Simulation summary

[PBEsol] cubic perovskite rubidium lead iodide: cell volume per atom = 48.8 Å³/atom
[r²SCAN] ordered NaTa0.5Nb0.5Se3 in Fm-3m, under 4 GPa: a = 9.964 Å, ρ = 5.329 g cm⁻³, mean distance to the closest neighbouring atom = 2.694 Å, average Na-site bond length (12 nearest neighbors) = 3.523 Å
[PBE] Zr3SiO4 in Imm2: cell volume per atom = 13.0 Å³/atom
[PET-OMat-S (machine-learned potential)] lithium manganese arsenate in Pnma, uniaxially strained by +0.5% along [001] (remark: not the ground state): E(ε) − E(0) = 0.122 meV per atom, uniaxial stress (tension positive) = 0.666 GPa